DFT results

TASK gives O interstitial defect in the vicinity of the monoclinic HfO₂(001)/a-SiO₂ interface (5.4 Å from interface 2 in a-SiO₂, bonded to 2 Si for q = 0 and to 2 Si for q = -2) (remark: one site in one model; the defect moves or rebonds away from this site; not converged with the cell's size; the same calculation in HSE06 missed its lab check) a defect level (0/-2) measured from the valence band edge of monoclinic HfO₂ of 1.27 eV.